We ran r²SCAN on monoclinic VAgSrTe<sub>3</sub> (100) [P2<sub>1</sub>/m] (7.6-Å-thick slab) and found that its surface energy σ is 0.47 J/m².